Calculated properties

When cleavage along a (100) plane doped with Fe at Mo sites in cubic Mo (molybdenum) (space group Im-3m) (Γ_Fe = 2.52 nm⁻² (1 per 4 primitive 2D cells), cell charge q = 0, cleaved between atomic planes spaced by 1.58 Å) is calculated with DFT-r2SCAN (remark: not checked against measurements; r2SCAN probably overstates the clean faces' magnetism), the change in work of separation per Fe solute atom vs. the undoped crystal, without surface relaxation is -1.04 eV, the ideal cleavage strength (rigid separation) is 41.3 GPa and the peak traction change Δσ_max/σ_max,0 relative to the pure crystal is -3.6 %.